Simulation summary

DFT (LDA) gives h-BN in P63/mmc (+1.5% uniaxial strain along [1-100]) a strain energy per atom of 5.180 meV per atom and a uniaxial stress (+ tensile, − compressive) of 12.57 GPa. DFT (r2SCAN) predicts that orthorhombic TiZr2Pt in Ama2 has a ΔHf of -0.61 eV per atom. mBEEF gives In2GeBi2 in C2/m a theoretical Eg of 0.00 eV. r2SCAN-L predicts that rhombohedral Zr2BiSb in R3m (-2.25% uniaxial deformation along [0001], cell otherwise fixed) has a DOS within ~0.2 eV of EF of 0.308 states/eV per atom and an avg. Fermi velocity vF of 2.808 10⁵ m/s.